First-principles data

beryllium mercury zinc sulfide BeHg₂ZnS₄ [P3m1] / MS-PBEl / calculated smallest direct gap: 0.608 eV